Computed values

[DFT-r2SCAN] PdNb6Ta [I4/mmm]: free-carrier plasma frequency = 4.71 eV, rms band velocity at the Fermi level = 4.43 ×10⁵ m/s, ρ·λ = 10.6 ×10⁻¹⁶ Ω m², minimum plasma energy ħω_p = 3.81 eV, maximum plasma frequency = 5.11 eV, ρλ along the most favorable axis = 9.02 ×10⁻¹⁶ Ω m²
[DFT-r2SCAN] PtCu5Al2 [Pbam]: free-carrier plasma frequency = 6.02 eV, rms band velocity at the Fermi level = 7.33 ×10⁵ m/s, ρ·λ = 10.6 ×10⁻¹⁶ Ω m², minimum plasma energy ħω_p = 5.69 eV, maximum plasma frequency = 6.26 eV, ρλ along the most favorable axis = 10.1 ×10⁻¹⁶ Ω m²
[DFT-r2SCAN] MoTiP [P-62m]: free-carrier plasma frequency = 2.42 eV, rms band velocity at the Fermi level = 3.09 ×10⁵ m/s, ρ·λ = 28.6 ×10⁻¹⁶ Ω m², minimum plasma energy ħω_p = 2.00 eV, maximum plasma frequency = 3.11 eV, ρλ along the most favorable axis = 17.7 ×10⁻¹⁶ Ω m²
[r²SCAN+rVV10] Y8Sb4AsSe3 [R-3m]: free-carrier plasma frequency = 4.10 eV, rms band velocity at the Fermi level = 7.41 ×10⁵ m/s, ρ·λ = 22.2 ×10⁻¹⁶ Ω m²
[DFT-r2SCAN] AlNiTm [P-62m]: free-carrier plasma frequency = 4.28 eV, rms band velocity at the Fermi level = 4.18 ×10⁵ m/s, ρ·λ = 12.1 ×10⁻¹⁶ Ω m², minimum plasma energy ħω_p = 3.51 eV, maximum plasma frequency = 5.51 eV, ρλ along the most favorable axis = 7.63 ×10⁻¹⁶ Ω m²
[DFT-r2SCAN] Sc5Ni2Cu [I4/mcm]: free-carrier plasma frequency = 1.96 eV, rms band velocity at the Fermi level = 1.77 ×10⁵ m/s, ρ·λ = 25.1 ×10⁻¹⁶ Ω m², minimum plasma energy ħω_p = 1.80 eV, maximum plasma frequency = 2.24 eV, ρλ along the most favorable axis = 20.7 ×10⁻¹⁶ Ω m²
[DFT-r2SCAN] Pt8PdFe2 [C2/m]: free-carrier plasma frequency = 3.89 eV, rms band velocity at the Fermi level = 3.42 ×10⁵ m/s, ρ·λ = 13.1 ×10⁻¹⁶ Ω m², minimum plasma energy ħω_p = 3.43 eV, maximum plasma frequency = 4.16 eV, ρλ along the most favorable axis = 10.6 ×10⁻¹⁶ Ω m²
[DFT-r2SCAN] OsAcNa2O6 [P21/c]: free-carrier plasma frequency = 1.19 eV, rms band velocity at the Fermi level = 1.47 ×10⁵ m/s, ρ·λ = 56.9 ×10⁻¹⁶ Ω m², minimum plasma energy ħω_p = 1.09 eV, maximum plasma frequency = 1.28 eV, ρλ along the most favorable axis = 52.4 ×10⁻¹⁶ Ω m²
[DFT-r2SCAN] Rh3Co7 [C2/m]: free-carrier plasma frequency = 5.77 eV, rms band velocity at the Fermi level = 4.43 ×10⁵ m/s, ρ·λ = 8.06 ×10⁻¹⁶ Ω m², minimum plasma energy ħω_p = 5.48 eV, maximum plasma frequency = 5.97 eV, ρλ along the most favorable axis = 6.95 ×10⁻¹⁶ Ω m²
[DFT-r2SCAN] ordered Zn7Ga0.5Al0.5 [P4/mmm]: free-carrier plasma frequency = 10.41 eV, rms band velocity at the Fermi level = 14.6 ×10⁵ m/s, ρ·λ = 6.85 ×10⁻¹⁶ Ω m², minimum plasma energy ħω_p = 10.40 eV, maximum plasma frequency = 10.43 eV, ρλ along the most favorable axis = 6.84 ×10⁻¹⁶ Ω m²
[DFT-r2SCAN] Ru2VSc [P4/mmm]: free-carrier plasma frequency = 4.80 eV, rms band velocity at the Fermi level = 5.57 ×10⁵ m/s, ρ·λ = 13.1 ×10⁻¹⁶ Ω m², minimum plasma energy ħω_p = 4.59 eV, maximum plasma frequency = 5.20 eV, ρλ along the most favorable axis = 11.1 ×10⁻¹⁶ Ω m²
[DFT-r2SCAN] SnRh2Sc [I4/mmm]: free-carrier plasma frequency = 4.80 eV, rms band velocity at the Fermi level = 7.00 ×10⁵ m/s, ρ·λ = 15.2 ×10⁻¹⁶ Ω m², minimum plasma energy ħω_p = 2.57 eV, maximum plasma frequency = 7.48 eV, ρλ along the most favorable axis = 6.50 ×10⁻¹⁶ Ω m²